Q: What does r²SCAN give for B4 Ho1 Ru4 (I4_1/acd, #142)?
A: The 450 nm reflectance is 53 %, the 550 nm reflectance is 56 %, the 633 nm reflectance is 56 % and the 650 nm reflectance is 56 %.

Task: estimate the r²SCAN result for B8 Sc3 Zr1 (P6/mmm, #191).
Answer: 450 nm reflectance 43 %, 550 nm reflectance 41 %, 633 nm reflectance 34 % and 650 nm reflectance 32 %

Task: estimate the r²SCAN result for Ga2 Pt1 Sr1 (Cmcm, #63).
Answer: 450 nm reflectance 64 %, 550 nm reflectance 60 %, 633 nm reflectance 56 % and 650 nm reflectance 57 %

Task: estimate the r²SCAN result for Ni1 S4 Ti2 (Cm, #8).
Answer: 450 nm reflectance 42 %, 550 nm reflectance 39 %, 633 nm reflectance 41 % and 650 nm reflectance 41 %

Q: What does r²SCAN give for Ca2 Pt5 Si3 (Ibam, #72)?
A: The 450 nm reflectance is 45 %, the 550 nm reflectance is 52 %, the 633 nm reflectance is 58 % and the 650 nm reflectance is 58 %.

Task: estimate the r²SCAN result for Au1 Cu1 Mg1 Zr1 (F-43m, #216).
Answer: 450 nm reflectance 39 %, 550 nm reflectance 50 %, 633 nm reflectance 46 % and 650 nm reflectance 48 %

Task: estimate the r²SCAN result for Pd6In2H (Fm-3m).
Answer: 450 nm reflectance 59 %, 550 nm reflectance 67 %, 633 nm reflectance 69 % and 650 nm reflectance 69 %

Q: What does r²SCAN give for C1 Ge3 Pr5 (P6_3/mcm, #193)?
A: The 450 nm reflectance is 40 %, the 550 nm reflectance is 44 %, the 633 nm reflectance is 43 % and the 650 nm reflectance is 44 %.

Q: What does r²SCAN give for Ir1 Mg1 Rh1 V1 (P4mm, #99)?
A: The 450 nm reflectance is 54 %, the 550 nm reflectance is 57 %, the 633 nm reflectance is 55 % and the 650 nm reflectance is 55 %.

Task: estimate the r²SCAN result for Co1 Mn5 S8 (F-43m, #216).
Answer: 450 nm reflectance 29 %, 550 nm reflectance 33 %, 633 nm reflectance 33 % and 650 nm reflectance 32 %

Q: What does r²SCAN give for In1 Ru2 Ta1 (P4/mmm, #123)?
A: The 450 nm reflectance is 55 %, the 550 nm reflectance is 56 %, the 633 nm reflectance is 52 % and the 650 nm reflectance is 51 %.

Task: estimate the r2SCAN+rVV10 result for Bi1 La1 Mg1 Sn1 (Pmmm, #47).
Answer: 450 nm reflectance 51 %, 550 nm reflectance 54 %, 633 nm reflectance 61 % and 650 nm reflectance 64 %

Q: What does r²SCAN give for Ru1 V2 W1 (P4/mmm, #123)?
A: The 450 nm reflectance is 61 %, the 550 nm reflectance is 60 %, the 633 nm reflectance is 60 % and the 650 nm reflectance is 60 %.

Q: What does r²SCAN give for Ca1 In5 Sc4 (P4/mmm, #123)?
A: The 450 nm reflectance is 55 %, the 550 nm reflectance is 55 %, the 633 nm reflectance is 57 % and the 650 nm reflectance is 57 %.

Q: What does r²SCAN give for Al1 Hf3 (Pm-3m, #221)?
A: The 450 nm reflectance is 55 %, the 550 nm reflectance is 62 %, the 633 nm reflectance is 58 % and the 650 nm reflectance is 56 %.

Q: What does r²SCAN give for V2IrC (P63/mmc)?
A: The 450 nm reflectance is 62 %, the 550 nm reflectance is 68 %, the 633 nm reflectance is 69 % and the 650 nm reflectance is 68 %.

Task: estimate the r²SCAN result for Ge2 Pd1 Pt2 Sr1 (P-3m1, #164).
Answer: 450 nm reflectance 47 %, 550 nm reflectance 59 %, 633 nm reflectance 59 % and 650 nm reflectance 60 %

Q: What does r²SCAN give for Al1 La1 N1 Y2 (P4/mmm, #123)?
A: The 450 nm reflectance is 53 %, the 550 nm reflectance is 52 %, the 633 nm reflectance is 54 % and the 650 nm reflectance is 57 %.

Q: What does r²SCAN give for As2 Ni1 Tm2 (P6_3/mmc, #194)?
A: The 450 nm reflectance is 39 %, the 550 nm reflectance is 41 %, the 633 nm reflectance is 39 % and the 650 nm reflectance is 38 %.

Task: estimate the r²SCAN result for Pb1 Yb2 (P6_3/mmc, #194).
Answer: 450 nm reflectance 56 %, 550 nm reflectance 56 %, 633 nm reflectance 50 % and 650 nm reflectance 49 %

Task: estimate the r²SCAN result for Sr2RhPt3Sn4 (P-4m2).
Answer: 450 nm reflectance 48 %, 550 nm reflectance 60 %, 633 nm reflectance 65 % and 650 nm reflectance 66 %

Q: What does r²SCAN give for Au2 Ni1 Sc4 Zn1 (R-3m, #166)?
A: The 450 nm reflectance is 39 %, the 550 nm reflectance is 39 %, the 633 nm reflectance is 41 % and the 650 nm reflectance is 42 %.

Task: estimate the r²SCAN result for Th2MgRuTl (P21/m).
Answer: 450 nm reflectance 55 %, 550 nm reflectance 59 %, 633 nm reflectance 59 % and 650 nm reflectance 59 %

Task: estimate the r²SCAN result for Al4 Ru1 Y1 (Pmma, #51).
Answer: 450 nm reflectance 46 %, 550 nm reflectance 54 %, 633 nm reflectance 56 % and 650 nm reflectance 56 %